Cd3MgSe3Te (P3m1)
functional: PBEsol
remark: doubtful
average high-frequency dielectric constant: 7.517
zero-frequency electronic refractive index (directional average): 2.742